formula; space group; system; method; static dielectric constant ε_0
KYS2; R-3m; fixed KBiS2 cell; PBE; 14.3